Simulation summary

compound, space group, functional, result
Rb2K2O(NO2)2, Immm, r²SCAN shifted to the HSE06 gap, na(589 nm) 1.47; refractive index nb at 589 nm 1.49; index of refraction along c at a wavelength of 589 nm 1.49
K2PbHgBr6, R3, r²SCAN+rVV10 shifted to the HSE06 gap, index of refraction at 589 nm for light polarized perpendicular to the c-axis 2.23; index of refraction along c at a wavelength of 589 nm 2.20
PbHgI2, R3m, r²SCAN+rVV10 shifted to the HSE06 gap, index of refraction at 589 nm for light polarized perpendicular to the c-axis 2.73; index of refraction along c at a wavelength of 589 nm 2.88
SrLaMnTiO6, P1, r²SCAN+U shifted to the HSE06 gap, real part of the refractive index at 589 nm with the electric field 42° off the a axis 2.29; refractive index at 29° from [001] at a wavelength of 589 nm 2.30; index of refraction at 589 nm along a principal axis tilted 45° from b 2.33
GdScV2O8, I-4m2, r²SCAN shifted to the HSE06 gap, index of refraction at 589 nm for light polarized perpendicular to the c-axis 2.10; index of refraction along c at a wavelength of 589 nm 2.29
NbVS4, Pm, r²SCAN+rVV10 shifted to the HSE06 gap, refractive index n for 589 nm light polarised almost normal to the a–b plane 2.87; real part of the refractive index at 589 nm with the electric field 4° off the a axis 3.14; refractive index nb at 589 nm 3.61
Ca2FeMoO6, C2/m, r²SCAN+U shifted to the HSE06 gap, index of refraction along c at a wavelength of 589 nm 1.52; refractive index nb at 589 nm 1.72; n(589 nm) for E ⊥ bc 2.54
RbNa2Pu2O7, Cmcm, r²SCAN shifted to the HSE06 gap, na(589 nm) 2.66; refractive index nb at 589 nm 2.17; index of refraction along c at a wavelength of 589 nm 2.50
CuCo2Fe3(PO4)6, R3, r²SCAN+U shifted to the HSE06 gap, index of refraction at 589 nm for light polarized perpendicular to the c-axis 2.67; index of refraction along c at a wavelength of 589 nm 2.70
Li3CuSe2, Ibam, r²SCAN shifted to the HSE06 gap, na(589 nm) 2.27; refractive index nb at 589 nm 2.26; index of refraction along c at a wavelength of 589 nm 2.27
CeZr2GeO8, I-42m, r²SCAN shifted to the HSE06 gap, index of refraction at 589 nm for light polarized perpendicular to the c-axis 2.24; index of refraction along c at a wavelength of 589 nm 2.20
PrCrTeO6, P-31c, r²SCAN+U shifted to the HSE06 gap, index of refraction at 589 nm for light polarized perpendicular to the c-axis 1.98; index of refraction along c at a wavelength of 589 nm 1.92
Pa2SeCl8, C2/m, r²SCAN+rVV10 shifted to the HSE06 gap, real part of the refractive index at 589 nm with the electric field 24° off the a axis 1.92; refractive index nb at 589 nm 1.99; refractive index at 18° from [001] at a wavelength of 589 nm 2.37
Na4Ni7(PO4)6, Cm, r²SCAN+U shifted to the HSE06 gap, refractive index nb at 589 nm 1.69; index of refraction at 589 nm for light polarized perpendicular to the ab-plane 1.69; na(589 nm) 1.73
K3Ce2TiSe6, C2/m, r²SCAN+rVV10 shifted to the HSE06 gap, refractive index n for 589 nm light polarised almost normal to the a–b plane 2.18; real part of the refractive index at 589 nm with the electric field 3° off the a axis 2.43; refractive index nb at 589 nm 2.43
Cs3GdSb2O6, P-3m1, r²SCAN shifted to the HSE06 gap, index of refraction at 589 nm for light polarized perpendicular to the c-axis 1.97; index of refraction along c at a wavelength of 589 nm 1.89
ZnV3O7, Pnma, r²SCAN+U shifted to the HSE06 gap, na(589 nm) 2.21; refractive index nb at 589 nm 2.11; index of refraction along c at a wavelength of 589 nm 2.01
IrH2Cl6, C2/c, r²SCAN+rVV10 shifted to the HSE06 gap, refractive index at 36° from [001] at a wavelength of 589 nm 1.82; refractive index nb at 589 nm 2.00; real part of the refractive index at 589 nm with the electric field 28° off the a axis 2.50
Ba3Lu2WO9, P-3m1, r²SCAN shifted to the HSE06 gap, index of refraction at 589 nm for light polarized perpendicular to the c-axis 2.10; index of refraction along c at a wavelength of 589 nm 2.11
CsTiVBr6, C2, r²SCAN+U+rVV10 shifted to the HSE06 gap, refractive index at 7° from [001] at a wavelength of 589 nm 1.84; refractive index nb at 589 nm 1.90; principal refractive index at 589 nm (axis close to the bc-plane normal) 1.95
Ag2PdF4, P21/c, r²SCAN shifted to the HSE06 gap, real part of the refractive index at 589 nm with the electric field 9° off the a axis 1.90; refractive index nb at 589 nm 1.98; refractive index n for 589 nm light polarised almost normal to the a–b plane 2.06
C22H18Cl2N2Pd, P-1, r²SCAN+rVV10 shifted to the HSE06 gap, index of refraction at 589 nm along a principal axis tilted 24° from b 1.71; principal refractive index at 589 nm (axis close to the bc-plane normal) 1.97; refractive index at 41° from [001] at a wavelength of 589 nm 2.12
Sr2NiH6, Cmce, r²SCAN shifted to the HSE06 gap, na(589 nm) 2.14; refractive index nb at 589 nm 3.96; index of refraction along c at a wavelength of 589 nm 3.96
DyAgZrS4, Imma, r²SCAN shifted to the HSE06 gap, na(589 nm) 2.99; refractive index nb at 589 nm 2.98; index of refraction along c at a wavelength of 589 nm 3.03
Na7Fe3O8, P-1, r²SCAN+U shifted to the HSE06 gap, refractive index at 29° from [001] at a wavelength of 589 nm 1.80; index of refraction at 589 nm along a principal axis tilted 48° from b 1.81; real part of the refractive index at 589 nm with the electric field 17° off the a axis 1.85
Ga2ZrCl6, P21/c, r²SCAN+rVV10 shifted to the HSE06 gap, refractive index nb at 589 nm 2.13; refractive index n for 589 nm light polarised almost normal to the a–b plane 2.15; real part of the refractive index at 589 nm with the electric field 6° off the a axis 2.19
Na2U2O7, C2/m, r²SCAN shifted to the HSE06 gap, refractive index nb at 589 nm 1.99; real part of the refractive index at 589 nm with the electric field 54° off the a axis 2.02; refractive index at 32° from [001] at a wavelength of 589 nm 2.03
C12H28Cs2MgN12O22, P-1, r²SCAN+rVV10 shifted to the HSE06 gap, real part of the refractive index at 589 nm with the electric field 15° off the a axis 1.46; principal refractive index at 589 nm approximately along b* 1.72; index of refraction along c at a wavelength of 589 nm 1.75
Sm2USe5, Pnma, r²SCAN+rVV10 shifted to the HSE06 gap, na(589 nm) 3.07; refractive index nb at 589 nm 3.54; index of refraction along c at a wavelength of 589 nm 3.16
ZnFeGe2O6, P21/c, r²SCAN+U shifted to the HSE06 gap, refractive index at 35° from [001] at a wavelength of 589 nm 1.90; refractive index nb at 589 nm 1.91; real part of the refractive index at 589 nm with the electric field 22° off the a axis 1.94
YNbNi2Sn2, Pmn21, r²SCAN shifted to the HSE06 gap, na(589 nm) 5.26; refractive index nb at 589 nm 4.93; index of refraction along c at a wavelength of 589 nm 5.10
Ra2Cu(PO4)2, C2/m, r²SCAN shifted to the HSE06 gap, refractive index at 11° from [001] at a wavelength of 589 nm 1.61; real part of the refractive index at 589 nm with the electric field 27° off the a axis 1.66; refractive index nb at 589 nm 1.69